Calculated properties

DD-PBE0 run on N on O's site in amorphous InGaZnO4, at an O site originally bonded to Ga at 1.82 Å, Zn at 2.01 Å, In at 2.11 Å (remark: a learned potential made the glass; not checked against measurements, and a related check on crystals missed; one site in one model) finished: reaction energy for filling the oxygen vacancy with ½N2 (charge state 0 → -1, Fermi level at the CBM, negative if favorable) = -0.45 eV, reaction energy for filling the oxygen vacancy with ½N2 (charge state +2 → -1, Fermi level at the CBM, negative if favorable) = -1.66 eV